DFT results

MgCd2S2Se in Cm by HSE => unit-cell parameter a 7.221 angstrom, b-axis lattice constant 4.168 angstrom, c-axis lattice parameter 10.25 angstrom, volumetric mass density 4.224 g/cm³, average nearest-neighbor distance 2.537 angstrom, average nearest-neighbor distance around Se (CN = 4) 2.605 angstrom